- rhombohedral ordered Ba<sub>0.5</sub>Ca<sub>0.5</sub> [R-3m, rhombohedral], Y substitutional on Ca, sublattice concentration 1/16: r2SCAN lattice parameter a 4.167 angstrom, lattice parameter c 20.83 angstrom, average distance from the dopant site to its 12 nearest neighbors 4.119 angstrom, change in average atomic volume -1.216 %
- L10 IrTa, Nb substitutional on Ta, doped with 12.5% niobium: r2SCAN lattice parameter a 2.878 angstrom, lattice parameter c 3.826 angstrom, average distance from the dopant site to its 12 nearest neighbors 2.810 angstrom, change in average atomic volume 0.102 %
- La5Ag3 [P4/mmm]: r2SCAN lattice parameter a 3.836 angstrom, lattice parameter c 16.27 angstrom, calculated density 7.062 g/cc, average nearest-neighbor distance 3.281 angstrom, shortest interatomic distance 3.263 angstrom
- tetragonal NiPt<sub>2</sub>Fe [P4/mmm, tetragonal], vanadium substitutional on Ni, sublattice concentration 1/8: r2SCAN (remark: doubtful) lattice parameter a 3.852 angstrom, lattice parameter c 3.668 angstrom, average distance from the dopant site to its 12 nearest neighbors 2.694 angstrom, change in average atomic volume 0.584 %